DFT results

Within hybrid DFT (HSE06), a (110)-oriented In₂F₃ surface (space group C2/m) (outermost layer F, subsurface In, from the bulk band edges) is found to have an ionization potential of 5.12 eV. Within hybrid DFT (HSE06), a (011̄8)-oriented InGaAsP surface (space group R3m) (outermost layer GaAs, subsurface InP, from the bulk band edges) is found to have an ionization potential of 5.11 eV. Within hybrid DFT (HSE06), the (110) surface of Ge7Si25 (space group P1) (ending in Ge4Si4 over GeSi7, from the bulk band edges) is found to have an ionization potential of 5.01 eV. Within DFT (r2SCAN), the (211) surface of SrTe3O8 (space group P42/m) (ending in half a plane of O over Te (out of TeO), O (out of TeO), half a plane of O and SrO, from the bulk band edges) is found to have an ionization potential of 6.06 eV. The (110) surface of Sc₂VO₄(AsO₄) (space group I4̄m2) (outermost layer 2 O, subsurface ScAs, from the bulk band edges) was studied in DFT (r2SCAN), where its ionization potential equals 8.46 eV. Within hybrid DFT (HSE06), a (101̄1)-oriented CaBi₂O₆ surface (space group P3̄1m) (outermost layer O, subsurface O and Bi, from the bulk band edges) is found to have an ionization potential of 8.59 eV. Within DFT (r2SCAN), a (210)-oriented CsBiNb₂O₇ surface (space group Pmc2₁) (outermost layer half a layer of O, subsurface NbO₂, from the bulk band edges) is found to have an ionization potential of 7.38 eV. Within DFT (r2SCAN), a (111̄)-oriented monoclinic PrSc₃(BO₃)₄ surface (outermost layer O, subsurface 2 O, from the bulk band edges) (remark: 4f levels left out) is found to have an ionization potential of 7.01 eV. a (110)-oriented WO(SO₄)₂ surface (space group P2₁/c) (outermost layer 2 O (out of 3 O), subsurface O, O (out of 3 O) and OS, from the bulk band edges) was studied in r²SCAN+rVV10, where its ionization potential equals 9.35 eV. Within hybrid DFT (HSE06), a (100)-oriented K₂AuSb surface (space group Cmcm) (outermost layer K, subsurface AuSb, from the bulk band edges) is found to have an ionization potential of 2.20 eV. a (011)-oriented MnFe(BO₃)₂ surface (space group P1̄) (outermost layer 2 O, subsurface MnFeB₂O₂, from the bulk band edges) was studied in hybrid DFT (HSE06), where its ionization potential equals 7.92 eV. The (100) surface of Ba2CaIrO6 (space group Fm-3m) (ending in CaIrO4 over O, from the bulk band edges) was studied in hybrid DFT (HSE06), where its ionization potential equals 5.63 eV. Within r²SCAN+U, a (010)-oriented Ni₃Se₄O₁₀Cl₂ surface (space group C2/m) (outermost layer half a layer of NiCl₂, subsurface 3 O, from the bulk band edges) is found to have an ionization potential of 7.04 eV. Within hybrid DFT (HSE06), a (001)-oriented perovskite YCrO₃ surface (outermost layer 2 O, subsurface O, from the bulk band edges) is found to have an ionization potential of 6.08 eV. a (100)-oriented BaP₄Te₂ surface (space group Pnma) (outermost layer Te, subsurface Ba, from the bulk band edges) was studied in hybrid DFT (HSE06), where its ionization potential equals 5.02 eV. Within hybrid DFT (HSE06), the (11-2) surface of CsTa(PO4)2 (space group C2/m) (ending in 2 O over O, from the bulk band edges) is found to have an ionization potential of 9.08 eV. a (100)-oriented Mg₃HgSe₄ surface (space group Pmn2₁) (outermost layer MgHgSe₂, subsurface Mg₂Se₂, from the bulk band edges) was studied in r²SCAN+rVV10, where its ionization potential equals 6.39 eV. The (011) surface of FeAlF5 (space group Immm) (ending in F over AlF, from the bulk band edges) was studied in r²SCAN+U, where its ionization potential equals 9.80 eV. The (100) surface of SbO(SO₄) (space group P1̄) (outermost layer O, subsurface S, O, 2 O and O, from the bulk band edges) was studied in hybrid DFT (HSE06), where its ionization potential equals 8.92 eV. a (010)-oriented KAuO₂ surface (space group Pmmm) (outermost layer half a layer of K, subsurface AuO₂, from the bulk band edges) was studied in hybrid DFT (HSE06), where its ionization potential equals 3.75 eV. Within hybrid DFT (HSE06), a (101̄1)-oriented WO₃ surface (space group R3̄c) (outermost layer half a layer of O, subsurface O and W, from the bulk band edges) is found to have an ionization potential of 10.04 eV. Within hybrid DFT (HSE06), a (010)-oriented Sr₂Ta₂O₇ surface (space group Cmc2₁) (outermost layer Sr, subsurface O, from the bulk band edges) is found to have an ionization potential of 7.50 eV. Within hybrid DFT (HSE06), a (101̄)-oriented Na₂CaP₂S₆·8H₂O surface (space group C2/c) (outermost layer 4 H, subsurface S, from the bulk band edges) is found to have an ionization potential of 6.14 eV. The (011) surface of Ba2ZrF8 (space group Pnma) (ending in F over Ba, F, F and 2 F, from the bulk band edges) was studied in hybrid DFT (HSE06), where its ionization potential equals 8.72 eV.